B20 AlPt (P2_13) by DFT (PBE) => lattice constant a 4.914 Å, density 12.43 g/cm³, mean distance to the nearest neighbour 2.622 Å, shortest distance between two atoms 2.622 Å [experimental value: a = 4.866 Å (FeSi type), density = 12.8 g/cm³ (X-ray)]
Na2PtH6 (Fm-3m) by DFT (r2SCAN) => lattice constant a 7.246 Å [experimental value: a = 7.34 Å]
C5Nb2Ta3 (I4/mmm) by DFT (PBE) => lattice constant a 3.170 Å, lattice constant c 22.39 Å
3R-MoSSe (R3m) by PBE+D3(BJ) => lattice constant a 3.216 Å, lattice constant c 18.39 Å